First-principles data

Q: What does a model fitted to full electron-phonon transport (PBEsol, on bands fitted to HSE06's) give for A-type lanthana (carriers: electrons) (remark: not converged)?
A: The best power factor with electrons, as a mean over directions, by a model fitted to full matrix elements is 4.1 μW/(cm K²).

Q: What does r²SCAN give for X1-lanthanum oxyorthosilicate?
A: The net moment is 0.00 μB/atom.

Task: estimate the r2SCAN+rVV10 result for NdScTe6 (Pmmn).
Answer: width of the hyperbolic range of photon energy 1.65 eV, chroma C* 6, lightness L* 73, redness a* 5, yellowness b* 4 and least plasma energy over polarisations 0.50 eV

Q: What does ensemble Monte Carlo (on r2SCAN's valleys corrected by HSE06) give for Zn$_3$Be$_2$S$_5$ (C2)?
A: The drift velocity of electrons at 100 kV/cm is 1.14 10⁷ cm/s.